Computed values

Within transition-state theory on ωB97M-V//r2SCAN+rVV10, the reaction Mo(CO)6 → Mo(CO)5* + CO at a full inhibitor layer of 1,3-dimethylimidazol-2-ylidene (bound by IMe + H* → C5H9N2*; 0.7 per nm²) on a-SiO2 slab with 4.1 surface OH per nm² (supercell area 1.45 nm², p_gas = 10 Pa) (remark: not checked against measurements; an unconfirmed saddle; one patch of a glass that a learned potential made; the slab has a lower form; with estimated vibrations) is found to have a log10 of the net rate per site in s⁻¹, ignoring competing reactions (150 °C) of -7.2, a log10 of the net rate per site in s⁻¹, ignoring competing reactions (250 °C) of -5.9 and a log10 of the net rate per site in s⁻¹, ignoring competing reactions (350 °C) of -4.9.
Within transition-state theory on optB88-vdW//r2SCAN+rVV10, the reaction MoCl4* + H2 → MoHCl3* + HCl on β-Si3N4(0001) with 6.0 OH and 6.0 NH per nm², carrying the product of O-H* + MoCl5 → O-MoCl4* + HCl (supercell area 1.50 nm², p_gas = 10 Pa) (remark: not checked against measurements; the precursor's own reaction is doubtful; the slab has a lower form) is found to have a log10 of the net rate per site in s⁻¹, ignoring competing reactions (150 °C) of -10.8, a log10 of the net rate per site in s⁻¹, ignoring competing reactions (250 °C) of -8.4, a log10 of the net rate per site in s⁻¹, ignoring competing reactions (350 °C) of -6.7 and a log10 of the net rate per site in s⁻¹, ignoring competing reactions (450 °C) of -5.5.